Simulation summary

Compound  Symmetry  Case  Method  Remark  Result
Y3N2  P-3m1  -  PBEsol  -  average volume per atom 17.9 Å³/atom
TaRh2Ru  P4/mmm  -  r2SCAN  -  enthalpy of formation -0.50 eV/atom
η-Ti3N2  R-3m  at 4.5 GPa  PBEsol  -  D(E) averaged from about 0.2 eV below to about 0.2 eV above EF 0.512 states/eV per atom
BAl3P3As  Pmm2  -  PBEsol+D3  -  conduction-band effective mass 0.37 mₑ
MnAu4  I4/m  at the lattice parameters of TiAu4  PBEsol+DMFT  -  largest paramagnetic-state d-shell local moment at long times 3.932 Bohr magnetons; maximum equal-time d-shell moment 4.014 Bohr magnetons
YNaOS  R-3m  at the lattice parameters of YAgOS  HSE06  -  calculated bandgap energy 4.13 eV
Cd4SeSPo2  I-4  -  vdW-DF2  -  enthalpy of formation -0.49 eV/atom
KGaH2  Cmcm  -  MACE-MPA-0 (machine-learned potential)  -  enthalpy of formation -0.28 eV/atom
B2 CoAl  Pm-3m  [110], [001] shear strain component = +1.2%  HISS  -  frequency of the lowest Γ-point optical mode (negative values denote imaginary frequencies) 343.8 1/cm
TiNbGe  P4/nmm  -  PBEsol  -  average volume per atom 16.0 Å³/atom
SbPTeSe2  Cm  -  rVV10  without LO-TO splitting  highest-frequency Γ mode without LO–TO splitting 307 1/cm
MnPtNi4  Cmmm  under uniaxial strain of +0.75% in the [100] direction  HSE06  -  average volume per atom 12.7 Å³/atom